First-principles data

crystal	space group	case	method	remark	result
NiAg	Pmma	spins alternating (010) planes	HSE06	-	theoretical band gap 0.00 eV
tetragonal Co1 Ru3 Ti3 W1	P4mm, tetragonal	-	CHGNet 0.3.0 (machine-learned potential)	-	elastic constant C44 19.85 GPa; Poisson's ratio (Hill average) 0.447; longitudinal speed of sound in a polycrystal 4.846 km/s; transverse speed of sound in a polycrystal 1.504 km/s; elastic Debye temperature 209.7 K
tetragonal As2 Pd1 U1	P4/nmm, tetragonal	-	r2SCAN	doubtful	volume 19.3 Å³ per atom
tetragonal Ge3 Se1 Te2	I4/mmm, tetragonal	-	PBEsol	-	extinction coefficient at 193 nm 2.093
Mg3HgAu2	P4/mmm	on the lattice of Mg3IrAu2	PBEsol	-	bulk modulus 131 GPa
tetragonal Hf2 Mg1 Ni9	P4/mmm, tetragonal	+2.4% (001) biaxial strain	PBEsol	-	volume 12.4 Å³ per atom
rhombohedral Ag1 Mn1 S2	R3m, rhombohedral	-	PBEsol+DMFT	-	theoretical band gap 0.00 eV
rhombohedral Sn4 Ti6 Zr1	R-3m, rhombohedral	under biaxial strain of +2% in the (0001) plane, other dimensions fixed	r2SCAN	-	mean distance to the nearest neighbour 2.848 Å; shortest distance from Ti to its first shell of neighbours 2.829 Å; longest distance from Ti to its first shell of neighbours 3.157 Å